First-principles data

Ta3Cd (C2/m); DFT-r2SCAN; ρ: 14.63 g cm⁻³; energy above the lowest-energy combination of other phases: 61 meV/atom; cohesive energy: 6.18 eV atom⁻¹; DOS(E_F): 0.88 per eV per atom
rubidium gallium hydride RbGaH3 (P-1); DFT-HSE06; calculated min. direct gap: 4.32 eV